Calculated properties

When CoCuO4 (I41md) (at 8 GPa) is calculated with MS0 (remark: doubtful: the run may have ended in a false, metastable or unconverged electronic or spin state), the maximum atom-resolved spin moment is 0.660 μB.